Ni4TaNb4Sb3O24 [P-1] / r²SCAN+U / volume 11.3 Å³/atom